First-principles data

Within r2SCAN+D3(BJ), S<sub>3</sub>TeVW (space group P3m1) is found to have a lowest zone-centre optic mode frequency (negative when imaginary) of 32.51 cm⁻¹.
Within r²SCAN, Ba2GeO4 (space group I4/mmm) is found to have a lowest zone-centre optic mode frequency (negative when imaginary) of 104.2 cm⁻¹, an average electronic part of the relative permittivity of 4.143, a directionally averaged long-wavelength refractive index of 2.035 and an optical anisotropy Δn (n<sub>e</sub> − n<sub>o</sub>) of -0.029. When Ba2GeO4 (orthorhombic, Pnma) is measured, the refractive index is 1.87 (at 589 nm, greatest principal value).
Al<sub>2</sub>IrPt (space group Fm-3m) was studied in LDA, where its lowest zone-centre optic mode frequency (negative when imaginary) equals 107.0 cm⁻¹.
Within PET-OMat-S (machine-learned potential), In<sub>2</sub>LuZr<sub>3</sub> (space group P-3m1) (on the lattice of HfZr3In2) is found to have a lowest zone-centre optic mode frequency (negative when imaginary) of 65.00 cm⁻¹.
Within PET-OMAD-S (machine-learned potential), Rh<sub>3</sub>Zr (space group Pm-3m) (on the lattice of TiRh3) is found to have a lowest zone-centre optic mode frequency (negative when imaginary) of 190.8 cm⁻¹.
Mo<sub>2</sub>S<sub>5</sub>Te<sub>3</sub>Ti<sub>2</sub> (space group P3m1) (+2.25% uniaxial strain along [1-100]) was studied in r2SCAN+D3(BJ), where its lowest zone-centre optic mode frequency (negative when imaginary) equals 15.54 cm⁻¹.
Al<sub>2</sub>AuYZn (space group I4mm) was studied in GGA-PBEsol, where its lowest zone-centre optic mode frequency (negative when imaginary) equals 87.17 cm⁻¹, its phonon resistivity ρ<sub>ph</sub> perpendicular to c at T = 300 K equals 13.79 μΩ-cm, its ρ<sub>ph</sub>(300 K) along c equals 17.93 μΩ-cm, its λ<sub>ep</sub> equals 0.359 and its conduction-electron mean free path at 300 K equals 9.210 nm.
Within HSE, Al<sub>3</sub>InSb<sub>4</sub> (space group P3m1) (+1% biaxial strain in the (11-20) plane) is found to have a lowest zone-centre optic mode frequency (negative when imaginary) of 36.26 cm⁻¹.